The 197Au Mössbauer spectrum of intermetallic YPd9Au2 (P4/mmm) was studied in DFT (r2SCAN), where its quadrupole splitting (Au) equals -0.01 mm/s.
Within HSE06+SOC, mobile electrons in WMo3Te2Se6 (P3m1) is found to have a highest power factor over relaxation time (300 K) of 9.1 ×10¹⁰ W/(m K² s), a highest power factor over relaxation time (600 K) of 28 ×10¹⁰ W/(m K² s) and a highest power factor over relaxation time (900 K) of 46 ×10¹⁰ W/(m K² s).
Within DFT (r2SCAN), ordered Ga0.5Al0.5O (R-3m) is found to have a field gradient Vzz (Al) of 0.87 ×10²¹ V/m².
intermetallic V3RhAu (I4mm) was studied in r2SCAN+SOC, where its magnetic anisotropy constant equals 0.21 MJ/m³ and its magnetic anisotropy energy equals 0.094 meV per magnetic atom.
intermetallic NbRuRhAu (Pmmm) was studied in DFT (r2SCAN), where its field gradient Vzz (Au) equals 3.20 ×10²¹ V/m² and its field gradient's asymmetry (Au) equals 0.66.
Within DFT (r2SCAN), Mn5Si (Amm2) is found to have a Curie Weiss temperature of -2250 K.
CoAl3O6 (cobalt aluminum oxide) (R3) was studied in r2SCAN+U, where its electron polaron mass equals 15 m_e.
intermetallic CeAmIn6 (P4/mmm) was studied in DFT (r2SCAN), where its electrons per atom (filled shells, Ce 5d) equals 2.6, its band centre from the Fermi level (filled shells, Ce 5d) equals -2.09 eV, its electrons per atom (filled shells, Ce 4f) equals 1.1, its band centre from the Fermi level (filled shells, Ce 4f) equals -0.40 eV, its electrons per atom (filled shells, Am 6d) equals 2.5 and its band centre from the Fermi level (filled shells, Am 6d) equals -2.63 eV.
Interstitial W in Ag6W3O8(TeO3)4 (C2/c) was studied in r2SCAN with HSE06 band edges, where its transition level above valence band (+1/0) equals 2.26 eV and its transition level below conduction band (+1/0) equals 1.63 eV.
Pm-3m SrTiO3(100) on I-4 Cu2ZnSnS4(100) was studied in r2SCAN+rVV10, where its shortest distance across equals 1.92 Å.
Te vacancy in Ge2TeSe (R3m) was studied in hybrid DFT (HSE06), where its transition level above valence band (0/-1) equals 0.01 eV, its transition level below conduction band (0/-1) equals 0.44 eV, its transition level above valence band (-1/-2) equals 0.04 eV and its transition level below conduction band (-1/-2) equals 0.41 eV.
Within HSE06+SOC, Ti2FeNiSb2 (titanium iron nickel antimonide) (R3m) is found to have a undoped conductivity over relaxation time (900 K) of 0.0026 ×10¹⁸ per Ω m s.
The 197Au Mössbauer spectrum of AuMo6Se6 (gold molybdenum selenide) (C2/m) was studied in r2SCAN+rVV10, where its quadrupole splitting (Au) equals -2.67 mm/s, its field gradient Vzz (Au) equals -25.1 ×10²¹ V/m² and its field gradient's asymmetry (Au) equals 0.09.
Within DFT (r2SCAN), intermetallic LaCu2Ga2 (I4/mmm) is found to have a shear modulus of 30.9 GPa, a Young's modulus of 83.4 GPa, a Poisson ratio of 0.35 and a universal anisotropy index of 1.0.
Ba2Au6GaGe (barium gold gallium germanide) (Immm) was studied in DFT (r2SCAN), where its field gradient's asymmetry (Ge) equals 0.34.
LiNbO2 (P63/mmc) was studied in r2SCAN with HSE06 band edges, where its p type limit above valence band equals -0.74 eV and its n type limit below conduction band equals 0.33 eV.
Within r2SCAN+SOC, MnRu5Ga4 (P4/mmm) is found to have a magnetic anisotropy constant of 0.60 MJ/m³ and a magnetic anisotropy energy of 0.51 meV per magnetic atom.
Mn4FeZnN2 (manganese iron zinc nitride) (P-6m2) was studied in r2SCAN+SOC, where its orbital moments (spins along c, Fe) equals 0.043 μB and its orbital moments (spins along a, Fe) equals 0.054 μB.
SrIrO3 (C2/c) was studied in DFT (r2SCAN), where its quadrupole coupling size (Ir) equals 502 MHz and its highest NQR line (Ir) equals 257 MHz.
Within r2SCAN+SOC, C6H8MnO4S2 (P2_12_12) is found to have an orbital moments (spins along a, Mn) of 0.002 μB and an orbital moments (spins along c, Mn) of 0.002 μB.
intermetallic HfTi2 (P-62m) was studied in DFT (r2SCAN), where its mean Bader charge (Ti) equals 0.34 e.
Within DFT (r2SCAN), SiO2 (P2_1/c) (at 300 K) is found to have a lattice thermal conductivity (a) of 3.9 W/(m K), a lattice thermal conductivity (b) of 5.7 W/(m K) and a lattice thermal conductivity (c) of 4.4 W/(m K). In experiments on SiO2 (quartz, P3121), the thermal conductivity is 11.4 W/(m K) (single crystal, along c, 273 K). In experiments on SiO2 (α-quartz, P3121), the thermal conductivity is 6.8 W/(m K) (single crystal, in the basal plane, 273 K).
Within DFT (r2SCAN), non-crystalline Zr0.54Ni0.46 (remark: a learned potential made the glass; the density missed its lab check) is found to have a Young's modulus of 70.634 GPa, a mean coordination by solid-angle shells of 12.197 and a mean bond length by solid-angle shells of 2.903 Å.
Within DFT (r2SCAN), NASICON-type RbZr2(PO4)3 (at 300 K) is found to have a lattice thermal conductivity (a) of 1.6 W/(m K), a lattice thermal conductivity (b) of 1.6 W/(m K) and a lattice thermal conductivity (c) of 1.7 W/(m K).